First-principles data

Task: estimate the HSE06 result for a Ti_Sc center in Fr2RbScF6 (Fm-3m) (1 of 4 replaced) (remark: doubtful: it includes the strain energy of another functional's geometry).
Answer: substitution energy 2.02 eV